compound, space group, measured, method, result
Cu1 Gd1 La1 O6 Ti1, "P1, triclinic", -, "HSE06, on the structure from r2SCAN+U, of the electrons alone, at long wavelengths", birefringence 0.077; refractive index 2.232
ScS (scandium monosulfide), "P63/mmc, hexagonal", -, r2SCAN+rVV10, width of the clear window above the lowest plasmon 0.00 eV; width of the hyperbolic range of photon energy 0.00 eV; chroma C* 30; lightness L* 73; redness a* 3; yellowness b* 30
N2 Ta1 W1, "Pnma, orthorhombic", -, r2SCAN, density 15.58 g/cm³; cohesive energy 7.15 eV/atom; states at Fermi level 0.166 per eV per atom
Li2 Pb1 Si1 Te4, "I-42m, tetragonal", -, HSE06+D3, computed least direct gap 1.43 eV; density 5.85 g/cm³; energy above competing phases 34 meV/atom
Ni2 O8 Pd3, "R-3m, rhombohedral", -, r2SCAN+U, volume 11.7 Å³ per atom
Ag1 Cs2 Sb1 Se4, "Fddd, orthorhombic", -, r2SCAN+rVV10, net magnetic moment 0.00 μB per atom
Bi1 Ga2 O6, "P42/mnm, tetragonal", -, r2SCAN, "spin polarisation of the current, negative for the minority spin -99 %; lowest plasma frequency of any direction 0.68 eV; highest plasma frequency of any direction 1.37 eV; resistivity times mean free path 44.0 10⁻¹⁶ Ω m²; resistivity times mean free path, along the best axis 34.0 10⁻¹⁶ Ω m²; resistivity times mean free path, along the worst axis 106.7 10⁻¹⁶ Ω m²"
MgAl2O4 (magnesium aluminate), "Imma, orthorhombic", "MgAl2O4 (spinel, Fd-3m): bulk modulus = 202 GPa", r2SCAN, bulk modulus 211 GPa